[r²SCAN] rock-salt MgO, B–H defect pair (B_{Mg}–H_{i}): binding energy (positive if they attract) (B_Mg(+1) + H_i(+1) → B_Mg–H_i(+2)) = 1.17 eV, binding energy (positive if they attract) (B_Mg(+1) + H_i(-1) → B_Mg–H_i(0)) = 4.30 eV
[r²SCAN] zirconium tantalum carbide Zr3TaC4 (Pm-3m, no. 221), (210) surface plane, ZrTaC2 termination above Zr2C2: work function = 3.4 eV